DFT results

compound & case & theory & remark & result \\
\hline
amorphous Si3N4 with 4.3 NH2 and 4.3 NH per nm² & bis(ethylcyclopentadienyl)ruthenium adsorbed on a full inhibitor layer of HCOOH (bound by HCOOH + NH2* → CHO2* + NH3; 4.3 per nm²), 1.16 nm² cell & transition-state theory on r2SCAN+rVV10 & not checked against measurements; one patch of a glass that a learned potential made; the slab has a lower form; with estimated vibrations & Arrhenius parameter Ea of molecular desorption at 250 °C 0.98 eV; log₁₀ of the Arrhenius prefactor for desorption of the intact molecule, in s⁻¹, at 250 °C 18.2; log10 of the molecular desorption rate constant in s⁻¹ at 150 °C 6.5; log10 of the molecular desorption rate constant in s⁻¹ at 250 °C 8.8; log10 of the molecular desorption rate constant in s⁻¹ at 350 °C 10.3 \\
bare W(110) & tetrakis(ethylmethylamido)hafnium adsorbed on a full inhibitor layer of aniline (bound by aniline → C6H6N* + ½ H2; 2.0 per nm²), 1.48 nm² cell & transition-state theory on optB88-vdW//r2SCAN+rVV10 & not checked against measurements; with estimated vibrations & Arrhenius parameter Ea of molecular desorption at 250 °C 1.18 eV; log10 of the molecular desorption rate constant in s⁻¹ at 150 °C 6.4; log10 of the molecular desorption rate constant in s⁻¹ at 250 °C 9.1; log10 of the molecular desorption rate constant in s⁻¹ at 350 °C 10.9 \\